Task: estimate the HSE06@PBE result for lead tin oxide (PbSnO2) [P4mm, no. 99].
Answer: computed energy band gap 1.2 eV